Simulation summary

1. 4H-SiC in P6₃mc, Gd replacing Si, -1 charged defect on a quasi-cubic Si site of the 4H lattice: r2SCAN Gd displacement from the ideal lattice site 0.04 Å